Calculated properties

Calculations on Au9HgSn2 (C2) (+3% biaxial strain in the (001) plane, other dimensions held) with r²SCAN yield a density of states within about 0.4 eV of the Fermi level of 0.291 states/eV per atom and a mean in-plane stress, positive in tension of 4.575 GPa.
With GFN1-xTB (tight binding), we obtain for MoW2TaS8 (Pmm2, No. 25) (+1.6% strain applied along the [100] axis) a density of states within about 0.4 eV of the Fermi level of 0.285 states/eV per atom, an energy relative to the unstrained cell of 2.298 meV/atom and a uniaxial stress, positive in tension of 2.511 GPa.
With GGA-PBEsol, we obtain for Fe5Si3 (P63/mcm) a density of states within about 0.4 eV of the Fermi level of 0.873 states/eV per atom, a spin polarisation near the Fermi level of -47.29 % and a largest spin moment on one atom of 1.842 μB. When Fe5Si3 (P63/mcm) is measured, the ordered moment is 1.55 μB (D8_8 (Mn5Si3 type), for Fe, 0 K, 6g site).
Calculations on Ti2W2SSe7 (Pm, No. 6) with PBE+SOC yield a density of states within about 0.4 eV of the Fermi level of 0.309 states/eV per atom.
Calculations on PbNi4V4Si3 (P-43m, No. 215) with GGA-PBE yield a density of states within about 0.4 eV of the Fermi level of 0.902 states/eV per atom, a spin polarisation near the Fermi level of 76.65 % and a largest spin moment on one atom of 1.288 μB.
With BLYP, we obtain for Sn3CuAu2 (C2/m, No. 12) (-2.4% (100) biaxial strain) a density of states within about 0.4 eV of the Fermi level of 0.408 states/eV per atom, an energy relative to the unstrained cell of 6.368 meV/atom and a mean in-plane stress, positive in tension of -1.917 GPa.
Calculations on Mo3TaS5Se3 (Pm, No. 6) (-1.5% strain applied along the [001] axis) with optB88-vdW yield a density of states within about 0.4 eV of the Fermi level of 0.226 states/eV per atom, an energy relative to the unstrained cell of 0.795 meV/atom and a uniaxial stress, positive in tension of -0.856 GPa.
With GGA-PBE, we obtain for Cr2As (P4/nmm, No. 129) ((001) biaxial strain, ε∥ = +2%, ε⊥ = 0) (remark: doubtful) a density of states within about 0.4 eV of the Fermi level of 0.973 states/eV per atom and a largest spin moment on one atom of 1.598 μB. As measured, unstrained Cr2As (Cu2Sb type, P4/nmm) has an ordered moment of 0.4 μB (for Cr, site M(I)).
Calculations on Cu3Ca2Ba2HgO8 (P4/mmm, No. 123) ((100) biaxial strain, ε∥ = +1.5%, ε⊥ = 0) with GGA-PBEsol yield a density of states within about 0.4 eV of the Fermi level of 0.148 states/eV per atom, an energy relative to the unstrained cell of 3.706 meV/atom and a mean in-plane stress, positive in tension of 2.903 GPa.
With BLYP, we obtain for SbNb2AsO10 (Pm) (+3.6% biaxial strain in the (001) plane, other dimensions held) (remark: doubtful) a density of states within about 0.4 eV of the Fermi level of 0.119 states/eV per atom.
With GGA-PBEsol, we obtain for WV8Ta3 (R3m, No. 160) (+2.4% (0001) biaxial strain) a density of states within about 0.4 eV of the Fermi level of 0.843 states/eV per atom.
With r²SCAN, we obtain for IrW3Ti4Si8 (Pm, No. 6) (+1% strain applied along the [010] axis) a density of states within about 0.4 eV of the Fermi level of 0.587 states/eV per atom, an energy relative to the unstrained cell of 0.566 meV/atom and a uniaxial stress, positive in tension of 0.802 GPa.